Relaxed structures from a DFT study of HCOO adsorbed on Mo(321) precovered with 6.3 Br per nm²

They can include metastable forms and reference structures, such as a clean host or a free molecule. Learned potentials proposed many of the starting structures, and made any amorphous part.

A slab (Br7CHMo66O2), relaxed in rev-vdW-DF2 with the first 30 atoms held:
77
Lattice="9.9571 0 0 -1.9914 11.1768 0 0 0 25" pbc="T T F"
Mo 0 0 6
Mo 7.966 1.863 6
Mo 5.974 3.726 6
Mo 3.983 5.588 6
Mo 1.991 7.451 6
Mo 0 9.314 6
Mo 2.987 0.532 6.841
Mo 0.996 2.395 6.841
Mo 8.961 4.258 6.841
Mo 6.97 6.121 6.841
Mo 4.978 7.983 6.841
Mo 2.987 9.846 6.841
Mo 5.974 1.065 7.683
Mo 3.983 2.927 7.683
Mo 1.991 4.79 7.683
Mo 0 6.653 7.683
Mo 7.966 8.516 7.683
Mo 5.974 10.379 7.683
Mo 8.961 1.597 8.525
Mo 6.97 3.46 8.525
Mo 4.978 5.322 8.525
Mo 2.987 7.185 8.525
Mo 0.996 9.048 8.525
Mo -0.996 10.911 8.525
Mo 3.983 0.266 9.366
Mo 1.991 2.129 9.366
Mo 0 3.992 9.366
Mo 7.966 5.854 9.366
Mo 5.974 7.717 9.366
Mo 3.983 9.58 9.366
Mo 6.995 0.794 10.201
Mo 4.998 2.664 10.203
Mo 3.002 4.523 10.234
Mo 1.008 6.395 10.234
Mo -0.965 8.253 10.206
Mo 6.99 10.129 10.225
Mo 0.04 1.332 11.05
Mo 6.01 5.039 11.019
Mo 8.011 3.174 11.062
Mo 4.021 6.898 11.066
Mo 2.029 8.752 11.075
Mo 0.043 10.621 11.065
Mo 5.001 0.002 11.845
Mo 2.992 1.851 11.918
Mo 1.008 3.732 11.899
Mo -0.987 5.598 11.896
Mo 7.001 7.449 11.852
Mo 4.993 9.327 11.92
Mo 6.008 2.377 12.688
Mo 3.997 4.182 12.73
Mo 7.989 9.801 12.713
Mo 8.003 0.499 12.775
Mo 2.015 6.032 12.798
Mo 0.018 7.95 12.836
Mo 4.984 6.623 13.43
Mo 1.054 1.141 13.491
Mo 8.972 2.94 13.495
Mo 6.951 4.784 13.474
Mo 3.011 8.651 13.482
Mo 1.055 10.344 13.489
Mo 4.09 1.503 14.27
Mo 0.004 5.247 14.329
Mo 7.745 7.213 14.295
Mo 6.046 8.951 14.32
Mo 1.923 3.484 14.401
Mo 3.937 11.049 14.393
Br 3.19 6.814 15.34
Br 8.103 1.286 15.428
Br -0.056 7.675 15.614
Br 2.061 0.089 15.776
Br 3.965 3.247 16.144
Br 7.037 5.379 16.057
O 5.689 9.139 16.37
O 3.833 10.403 16.414
Br 0.637 4.107 16.604
C 4.721 9.703 16.976
H 4.655 9.561 18.068

A slab (Br7CHMo66O2), relaxed in rev-vdW-DF2 with the first 30 atoms held:
77
Lattice="9.9571 0 0 -1.9914 11.1768 0 0 0 25" pbc="T T F"
Mo 0 0 6
Mo 7.966 1.863 6
Mo 5.974 3.726 6
Mo 3.983 5.588 6
Mo 1.991 7.451 6
Mo 0 9.314 6
Mo 2.987 0.532 6.841
Mo 0.996 2.395 6.841
Mo 8.961 4.258 6.841
Mo 6.97 6.121 6.841
Mo 4.978 7.983 6.841
Mo 2.987 9.846 6.841
Mo 5.974 1.065 7.683
Mo 3.983 2.927 7.683
Mo 1.991 4.79 7.683
Mo 0 6.653 7.683
Mo 7.966 8.516 7.683
Mo 5.974 10.379 7.683
Mo 8.961 1.597 8.525
Mo 6.97 3.46 8.525
Mo 4.978 5.322 8.525
Mo 2.987 7.185 8.525
Mo 0.996 9.048 8.525
Mo -0.996 10.911 8.525
Mo 3.983 0.266 9.366
Mo 1.991 2.129 9.366
Mo 0 3.992 9.366
Mo 7.966 5.854 9.366
Mo 5.974 7.717 9.366
Mo 3.983 9.58 9.366
Mo 6.995 0.794 10.201
Mo 4.998 2.663 10.203
Mo 3.002 4.524 10.234
Mo 1.009 6.395 10.234
Mo -0.965 8.253 10.206
Mo 6.99 10.129 10.225
Mo 0.04 1.332 11.05
Mo 6.01 5.039 11.02
Mo 8.011 3.174 11.062
Mo 4.022 6.898 11.067
Mo 2.029 8.751 11.075
Mo 0.043 10.621 11.064
Mo 5.001 0.003 11.845
Mo 2.993 1.851 11.919
Mo 1.009 3.732 11.898
Mo -0.986 5.598 11.896
Mo 7.001 7.45 11.852
Mo 4.993 9.328 11.92
Mo 6.007 2.378 12.689
Mo 3.997 4.181 12.731
Mo 7.988 9.802 12.713
Mo 8.003 0.499 12.775
Mo 2.015 6.032 12.798
Mo 0.018 7.951 12.837
Mo 4.983 6.624 13.432
Mo 1.055 1.142 13.491
Mo 8.97 2.942 13.495
Mo 6.951 4.785 13.475
Mo 3.01 8.652 13.481
Mo 1.055 10.346 13.489
Mo 4.088 1.505 14.272
Mo 0.006 5.249 14.325
Mo 7.745 7.213 14.294
Mo 6.044 8.95 14.32
Mo 1.92 3.485 14.4
Mo 3.938 11.051 14.392
Br 3.186 6.814 15.338
Br 8.103 1.283 15.427
Br -0.059 7.672 15.616
Br 2.062 0.09 15.776
Br 3.957 3.247 16.147
Br 7.005 5.392 16.057
O 5.681 9.137 16.369
O 3.828 10.406 16.413
Br 0.625 4.103 16.601
C 4.714 9.702 16.975
H 4.647 9.561 18.067

A slab (Br7CHMo66O2), relaxed in rev-vdW-DF2 with the first 30 atoms held:
77
Lattice="9.9571 0 0 -1.9914 11.1768 0 0 0 25" pbc="T T F"
Mo 0 0 6
Mo 7.966 1.863 6
Mo 5.974 3.726 6
Mo 3.983 5.588 6
Mo 1.991 7.451 6
Mo 0 9.314 6
Mo 2.987 0.532 6.841
Mo 0.996 2.395 6.841
Mo 8.961 4.258 6.841
Mo 6.97 6.121 6.841
Mo 4.978 7.983 6.841
Mo 2.987 9.846 6.841
Mo 5.974 1.065 7.683
Mo 3.983 2.927 7.683
Mo 1.991 4.79 7.683
Mo 0 6.653 7.683
Mo 7.966 8.516 7.683
Mo 5.974 10.379 7.683
Mo 8.961 1.597 8.525
Mo 6.97 3.46 8.525
Mo 4.978 5.322 8.525
Mo 2.987 7.185 8.525
Mo 0.996 9.048 8.525
Mo -0.996 10.911 8.525
Mo 3.983 0.266 9.366
Mo 1.991 2.129 9.366
Mo 0 3.992 9.366
Mo 7.966 5.854 9.366
Mo 5.974 7.717 9.366
Mo 3.983 9.58 9.366
Mo 6.992 0.804 10.232
Mo 5.002 2.654 10.195
Mo 3.008 4.521 10.215
Mo 1.016 6.392 10.201
Mo -0.982 8.257 10.228
Mo 6.985 10.113 10.206
Mo 4.01 6.9 11.026
Mo 0.046 1.314 11.075
Mo 8.007 3.177 11.067
Mo 6.018 5.034 11.061
Mo 2.023 8.768 11.065
Mo 0.028 10.636 11.073
Mo 1.027 3.729 11.846
Mo 6.97 7.463 11.849
Mo 3.029 1.835 11.907
Mo -0.965 5.558 11.92
Mo 4.997 9.298 11.908
Mo 3.003 11.168 11.851
Mo 7.994 0.491 12.726
Mo 4.033 4.238 12.701
Mo 0.015 7.905 12.709
Mo 5.98 2.327 12.787
Mo 1.99 6.083 12.764
Mo 7.964 9.786 12.799
Mo 1.028 1.186 13.493
Mo 8.973 2.888 13.547
Mo 6.997 4.915 13.477
Mo 4.991 6.666 13.495
Mo 2.993 8.481 13.461
Mo 1 10.356 13.58
Mo 4.019 1.521 14.346
Mo 2.059 3.501 14.273
Mo 0.045 5.313 14.314
Mo 7.915 7.135 14.342
Mo 5.981 9.018 14.303
Mo 3.876 10.884 14.274
Br 6.836 3.079 15.272
Br -1.054 10.514 15.295
Br 2.239 9.344 15.835
Br 0.138 3.215 16.115
O 3.101 4.184 16.073
Br 5.742 7.008 16.077
O 3.953 2.124 16.339
Br 5.56 10.714 16.287
Br -0.467 6.804 16.393
C 3.684 3.306 16.757
H 3.999 3.557 17.785

A slab (Br7CHMo66O2), relaxed in rev-vdW-DF2 with the first 30 atoms held:
77
Lattice="9.9571 0 0 -1.9914 11.1768 0 0 0 25" pbc="T T F"
Mo 0 0 6
Mo 7.966 1.863 6
Mo 5.974 3.726 6
Mo 3.983 5.588 6
Mo 1.991 7.451 6
Mo 0 9.314 6
Mo 2.987 0.532 6.841
Mo 0.996 2.395 6.841
Mo 8.961 4.258 6.841
Mo 6.97 6.121 6.841
Mo 4.978 7.983 6.841
Mo 2.987 9.846 6.841
Mo 5.974 1.065 7.683
Mo 3.983 2.927 7.683
Mo 1.991 4.79 7.683
Mo 0 6.653 7.683
Mo 7.966 8.516 7.683
Mo 5.974 10.379 7.683
Mo 8.961 1.597 8.525
Mo 6.97 3.46 8.525
Mo 4.978 5.322 8.525
Mo 2.987 7.185 8.525
Mo 0.996 9.048 8.525
Mo -0.996 10.911 8.525
Mo 3.983 0.266 9.366
Mo 1.991 2.129 9.366
Mo 0 3.992 9.366
Mo 7.966 5.854 9.366
Mo 5.974 7.717 9.366
Mo 3.983 9.58 9.366
Mo 6.995 0.805 10.228
Mo 5.005 2.661 10.213
Mo 3.002 4.52 10.232
Mo 1.015 6.394 10.204
Mo -0.984 8.264 10.221
Mo 6.987 10.115 10.208
Mo 4.004 6.897 11.027
Mo 0.055 1.312 11.063
Mo 8.009 3.189 11.069
Mo 6.012 5.036 11.061
Mo 2.02 8.764 11.065
Mo 0.029 10.638 11.075
Mo 6.962 7.46 11.841
Mo 3.014 11.166 11.844
Mo 3.023 1.844 11.913
Mo 1.018 3.757 11.872
Mo -0.985 5.59 11.885
Mo 4.993 9.303 11.91
Mo 7.988 0.496 12.721
Mo 3.996 4.223 12.739
Mo 0.003 7.912 12.705
Mo 6 2.329 12.779
Mo 1.973 6.065 12.796
Mo 7.955 9.786 12.799
Mo 1.01 1.245 13.511
Mo 8.999 2.93 13.461
Mo 7.01 4.903 13.493
Mo 4.982 6.645 13.481
Mo 2.985 8.491 13.455
Mo 0.996 10.355 13.579
Mo 4.046 1.512 14.273
Mo 7.896 7.132 14.318
Mo 5.959 9.024 14.292
Mo 3.888 10.888 14.3
Mo 1.989 3.431 14.405
Mo 0.064 5.36 14.378
Br 7.123 3.085 15.345
Br -1.059 10.566 15.271
Br 2.232 9.335 15.832
O 0.911 4.27 16.007
Br 5.718 6.997 16.049
Br 5.564 10.694 16.297
Br 3.588 2.738 16.435
Br -0.551 6.958 16.399
C 0.276 3.613 17.011
O 0.342 2.421 17.184
H -0.298 4.314 17.649
